First-principles data

formula & symmetry & method & result \\
\hline
Ca2PdZrO6 & P21/m & r2SCAN & mass density 5.09 g/cm³; ΔE vs. competing phases 44 meV per atom; energy of cohesion 5.70 eV atom⁻¹ \\
Mg$_{2}$O & P4/nmm & r2SCAN & E$_{form}$ -1.85 eV atom⁻¹ \\
MgZnScAlS5 & Pm & HSE06, on optB86b-vdW's cells & HSE06 energy gap variation ΔE$_{g}$ upon 1% in-plane stretching 18 meV \\
(11$\bar{2}$8) AgAsHgK$_{2}$Se surface & P$\bar{3}$m1 & r²SCAN+rVV10 & surface formation energy 0.46 J m⁻² \\